First-principles data

| Formula | Space group | Method | Result |
|---|---|---|---|
| Ba(AsF6)2 | P1 | r2SCAN+rVV10 | mean on site force constant (Ba) 93 N/m; mean on site force constant (As) 840 N/m; mean on site force constant (F) 190 N/m |
| HfCs2F6 | P-3m1, No. 164 | DFT-r2SCAN | mean on site force constant (Cs) 34 N/m; mean on site force constant (Hf) 499 N/m; mean on site force constant (F) 108 N/m |
| ZrSe2 | P21/m, No. 11 | DFT-r2SCAN | mean on site force constant (Zr) 157 N/m; mean on site force constant (Se) 117 N/m |
| SnMgCu2Te4 | I-42m, No. 121 | r2SCAN+rVV10 | mean on site force constant (Cu) 65 N/m; mean on site force constant (Mg) 80 N/m; mean on site force constant (Sn) 144 N/m; mean on site force constant (Te) 115 N/m |